Computed values

| compound | case | functional | remark | formation energy of the charge -1 defect at its most stable site as an OH group with two electrons trapped alongside [eV] |
|---|---|---|---|---|
| interstitial H in amorphous InGaZnO4 of low density (4.75 g/cm³) | 168-atom sample no. 2, Fermi level at the conduction band minimum, against ½H2 | HSE | a learned potential made the glass; not checked against measurements; includes a lasting rearrangement of the glass | -0.68 |